Ca₄YSe₅ (I4/m, No. 87) / r²SCAN+rVV10 / Bader volume averaged over Ca sites: 13.7 Å3 / Bader volume averaged over Y sites: 16.1 Å3 / Bader volume averaged over Se sites: 36.0 Å3
C₁₉H₁₆N₄O (Cc, No. 9) / r²SCAN+rVV10 / Bader volume averaged over C sites: 10.6 Å3 / Bader volume averaged over H sites: 5.9 Å3 / Bader volume averaged over O sites: 16.7 Å3 / Bader volume averaged over N sites: 14.2 Å3
Sr₂La₂CoFeO₈ (Pm, No. 6) / r²SCAN+U / Bader volume averaged over Sr sites: 15.7 Å3 / Bader volume averaged over La sites: 18.2 Å3 / Bader volume averaged over Co sites: 7.6 Å3 / Bader volume averaged over Fe sites: 7.1 Å3 / Bader volume averaged over O sites: 13.1 Å3
Ca₂Rh₃Al₉ (Cmcm, No. 63) / r2SCAN / Bader volume averaged over Ca sites: 13.1 Å3 / Bader volume averaged over Rh sites: 35.0 Å3 / Bader volume averaged over Al sites: 11.6 Å3
ilmenite-type LiAsO3 (R-3) / r2SCAN / Bader volume averaged over Li sites: 3.1 Å3 / Bader volume averaged over As sites: 5.9 Å3 / Bader volume averaged over O sites: 12.8 Å3
Sr2Au4InGe3 (P-4m2) / r2SCAN / Bader volume averaged over Sr sites: 19.1 Å3 / Bader volume averaged over Au sites: 26.0 Å3 / Bader volume averaged over In sites: 21.0 Å3 / Bader volume averaged over Ge sites: 19.8 Å3
GdFeGeO₅ (Pbam, No. 55) / r²SCAN+U / Bader volume averaged over Gd sites: 14.2 Å3 / Bader volume averaged over Fe sites: 7.2 Å3 / Bader volume averaged over Ge sites: 7.2 Å3 / Bader volume averaged over O sites: 12.6 Å3
Ba₂ZnN (Pnma, No. 62) / r²SCAN+rVV10 / Bader volume averaged over Ba sites: 30.6 Å3 / Bader volume averaged over Zn sites: 36.1 Å3 / Bader volume averaged over N sites: 18.1 Å3